Computed values

HSE06@PBE predicts that the (1 1 0) surface of cubic diamond (carbon) (slab thickness 10.1 Å, H-passivated) has an electron affinity of 0.8 eV.
PBE gives an AlGaNiPd(1 1 0) slab in No. 99 (thickness t = 8.3 Å) (remark: doubtful: it includes the strain energy of another functional's geometry) a surface energy of 1.2 J/m2.